crystal, space group, case, theory, remark, result
SiHOCH3(ads) → CH3O(ads) + SiH(ads) on TaSi2(10-12) with Si termination, -, -, rev-vdW-DF2, not checked against measurements; the surface itself rearranges, reaction energy at infinite separation of the adsorbed species -0.33 eV
chlorine at a Σ = 27 (115)[1-10] symmetrical tilt boundary in an fcc copper bicrystal, -, "most compressed Cu substitutional site, solute coverage 1/1.00 nm⁻²", r2SCAN, this method missed its lab check, impurity segregation energy with respect to the substitutional position in bulk Cu (negative = attractive) 0.13 eV
Si(110) surface with all other surface sites capped by H, -, "reaction SiH2Cl2(g) → SiH2Cl* + Cl* (dissociative adsorption) at two bonded surface atoms (bare Ge and bare Ge), in-plane supercell area 1.25 nm²", RPBE//r2SCAN+rVV10, not checked against measurements, "pre-reaction adsorption energy, negative when bound 0.22 eV; reaction energy with the separated reactants as the zero of energy, to the product -0.59 eV"
the reaction B2* → 2 B* on Rh(211), -, -, harmonic transition-state theory on rev-vdW-DF2, this method missed its lab check on barriers, "200 °C forward rate constant, log10(k/s⁻¹) 8.4; 300 °C forward rate constant, log10(k/s⁻¹) 9.3; 400 °C forward rate constant, log10(k/s⁻¹) 9.8; log10 k_b (s⁻¹ per site, unit coverages) at 300 °C -0.8"
InGaZnO4 in a low-density amorphous state at 5.24 g/cm³, -, "Zn atom (neighbours O at 1.88, 2.02 and 2.22 Å; H at 1.60 Å; nearest metal Zn at 2.92 Å; 1.6 Å from the defect) at interstitial H (charge -1; as H on metal; nearest metals Zn at 1.6 Å, Zn at 2.6 Å, Ga at 2.7 Å, Zn at 3.1 Å and In at 3.1 Å)", HSE06 on r2SCAN geometries, such values missed their lab check; a learned potential made the glass; usually not the lowest form at this charge, ⁶⁷Zn C_Q 32.5 MHz; EFG tensor asymmetry 0.68
Ni2Al3, P-3m1, "interstitial O, most stable site, O next to 4 Al, host Ni displaced off the lattice sites, O taken from H2O with release of H2", r2SCAN+rVV10 on rescaled r2SCAN geometries, not checked against measurements, heat of solution without zero-point correction -0.21 eV; solution energy with zero-point vibrational energy (ZPVE) evaluated at the r2SCAN level -0.45 eV
"Au–Pb pair (neutral atoms, isolated)", -, "lowest state found, referenced to the free atoms", scalar-relativistic r2SCAN, "not checked against measurements; lacks spin-orbit coupling, which matters here", two-body interaction energy at 1.2 Å separation 168.0 eV; two-body interaction energy at 1.3 Å separation 109.6 eV; two-body interaction energy at 1.4 Å separation 70.83 eV; two-body interaction energy at 1.5 Å separation 45.57 eV; two-body interaction energy at 1.6 Å separation 28.45 eV; two-body interaction energy at 1.8 Å separation 9.760 eV
adsorbate-free Mo (110) facet, -, "W atom (bonded to 6 F, and to Mo of the surface) of intact adsorbed WF6, adsorbed at a surface density of 0.89 × 10¹⁴ per cm²", RPBE ΔSCF on r2SCAN+rVV10 geometries, "not checked against measurements; partly dissociated, with a bond stretched by over 18%; at best metastable, as a reacted form is lower; less sure for a transition metal in a compound", "ΔBE(W 4f7/2) vs. W bonded to 6 F in gas-phase WF6, after adding the work function Φ of the adsorbate-free surface -7.32 eV"
[Cd(H2O)7]²⁺ + SO4²⁻ = [Cd(SO4)(H2O)5] + 2 H2O (aqueous), -, "ligand, in any protonation state: sulfate", ωB97M-V/C-PCM//B3LYP-D4 with no outer waters, the same calculation in ωB97M-V/SMD missed its lab check, log10 of the complex formation constant at 25 °C 16.2
interstitial H near the interface of Al2O3 on 4H-SiC(0001), -, "4.8 Å into the 4H-SiC from interface 2, the C face, (000-1), of 4H-SiC against Al2O3, bonded to 1 C + 1 Si at charge +1, bonded to 3 Si at charge -1, Fermi level at the VBM of 4H-SiC, against H2 molecules", r2SCAN, one site in one model; not checked against measurements, defect formation energy E_f for q = +1 1.02 eV; defect formation energy E_f for q = 0 2.93 eV; defect formation energy E_f for q = -1 3.73 eV
amorphous Al2O3 surface with an OH density of 7.2 nm⁻², -, "reaction MoCp2H2 → MoH(C5H5)2* + H* (MoCp2H2 = bis(cyclopentadienyl)dihydridomolybdenum), in-plane cell area 1.11 nm²", rev-vdW-DF2//r2SCAN+rVV10, r2SCAN+rVV10 missed its lab check on barriers; one patch of a glass that a learned potential made; the slab has a lower form, activation energy from the adsorbed state 1.98 eV; apparent activation energy relative to the separated reactants 0.98 eV
one W atom on free-standing monolayer 1H-WS2 with a vacancy of one W and three of its S neighbours (cut from the upper face), -, -, rev-vdW-DF2 on r2SCAN+rVV10 geometries, not checked against measurements; the top is a crossing of two electronic states; assumes that the spin changes freely; leaving the opening costs more, "E_b(bottom→top) through the sheet, referenced to the landing site 0.97 eV"
"Al–V pair (neutral atoms, isolated)", -, "lowest state found, referenced to the free atoms", scalar-relativistic Hartree-Fock, not checked against measurements, two-body interaction energy at 1.6 Å separation 7.628 eV; two-body interaction energy at 1.8 Å separation 3.904 eV; two-body interaction energy at 2 Å separation 1.924 eV; two-body interaction energy at 2.2 Å separation 0.898 eV
"Ni–Zn pair (neutral atoms, isolated)", -, "head-on approach along the lowest potential curve found, at the stated c.m. energy", scalar-relativistic ωB97M-V, not checked against measurements, minimum approach distance at an energy of 1 eV 1.871 Å; minimum approach distance at an energy of 3 eV 1.706 Å; minimum approach distance at an energy of 10 eV 1.466 Å; minimum approach distance at an energy of 30 eV 1.235 Å; minimum approach distance at an energy of 100 eV 0.982 Å; minimum approach distance at an energy of 300 eV 0.763 Å
monoclinic (P21/c) HfO2 with N on 3.12% of the anion sites and compensating vacancies on 1.56% of the O sites, -, "stress-free, Hf32O61N2 cell", PBEsol, not checked against measurements, shortest lattice parameter of the pseudocubic cell 5.106 Å; intermediate-length cell edge in the pseudocubic setting 5.173 Å; longest edge of the pseudocubic cell 5.276 Å
2H-WSe2, -, interstitial Ni (Ni_i), G0W0@r2SCAN + r2SCAN+rVV10 relaxation energies, a lower state may be missing; less sure for a partly filled d or f shell; not converged with the cell's size; not checked against measurements, E(+/0) - E_VBM 0.11 eV
"fluorinated bixbyite In2O3(111), with 3.4 F per nm²", -, "reaction In(NH3)* + 3 F* → In vacancy + InF3(NH3)(g) at a top In atom (originally bonded to 3 O and 3 F), 1.78 nm² cell", r2SCAN+rVV10, not checked against measurements; a state may be metastable, energy change on desorption of the etch product 5.95 eV
AlCl3 adsorbed on α-cristobalite SiO2(101) with 4.9 OCH3 per nm², -, "adsorbed as the whole molecule, 0.61 per square nanometre", r2SCAN+rVV10, "not checked against measurements; counts from the monomer, though the vapour can be largely dimers; at best metastable, as a reacted form is lower in r2SCAN+rVV10", E_ads (negative for stable adsorption) -1.64 eV
H at an interstitial site in amorphous In-Zn oxide (In:Zn = 1:2 at. ratio), -, site-averaged value, HSE06 (relaxed in HSE06), a learned potential made the glass; not checked against measurements, "minimum activation energy for a single proton jump to another O, charge state +1 0.81 eV"
ZrCl4(ads) on clean Ru(0001), -, "adsorbed as the whole molecule, 0.99 per square nanometre", rev-vdW-DF2, the same calculation in r2SCAN+rVV10 missed its lab check, E_ads (negative for stable adsorption) -2.75 eV
ionizing collision of an electron with a free MoF4Cl2 molecule producing MoF4Cl + Cl⁺ + 2e, -, -, B2GP-PLYP-D3(BJ)//ωB97X-D3(BJ), not checked against measurements, 0 K thermochemical threshold energy 14.84 eV
"Si(OH)F-Si bond cleavage on model Si(100) (edge of a Si10 cage, H caps, etchant: F⁻, solvent: water)", -, "extra explicit waters: 3, etchant: 1 M, mechanism: associative", B3LYP-D4/C-PCM, this method missed its lab check, free energy difference at 25 °C between the two points that fix the ωB97M-V barrier (upper minus lower) 15.8 kJ mol⁻¹
H3PO4 attack on a Si(GeH3)(OH)2-GeH3 cluster representing SiGe with Si–Ge bond rupture in aqueous medium, -, "extra explicit waters: 3, etchant: 1 M, mechanism: associative", ωB97M-V/C-PCM//B3LYP-D4, this method missed its lab check; the change with temperature is unreliable; ωB97M-V's barriers for Ge and SiGe are far above those from measured etch rates, decadic logarithm of the Eyring–Polanyi rate per bond in s⁻¹ at 80 °C with etchant at 1 mol dm⁻³ -0.3; decadic logarithm of the Eyring–Polanyi rate per bond in s⁻¹ at 160 °C with etchant at 1 mol dm⁻³ 0.0
gaseous [NiI2]2, -, -, PBE0-D3(BJ), a ground state's spin is unsure, "shortest Ni–I bond distance between the central atom and a ligand 2.417 Å; d_max(Ni-I), center to ligand 2.743 Å; IAO charge on the central Ni 0.92 e; Bader charge of the central Ni atom 0.77 e; through-space distance between the two central atoms 2.710 Å"